Computed values

[r2SCAN+rVV10] SiH2(NMe2)2 adsorbed on Si(111), with one H on each top Si atom, intact molecule, surface coverage 0.87 nm^-2: shortest non-bonded adsorbate H to surface H distance = 2.39 Å, largest C-H bond length change, adsorbed minus free molecule = 0.011 Å, largest Si-H bond length change, adsorbed minus free molecule = -0.010 Å